formula  symmetry  system  theory  reflectance at 250 nm [%]  plasmonic quality −ε1/ε2 at 250 nm  lightness L*  redness a*  yellowness b*  chroma C*
tetragonal Cu2HgSnTe4  I-42m  wavelength: 250, thickness: 10  GGA-PBEsol  40  0.075  67  2  -5  5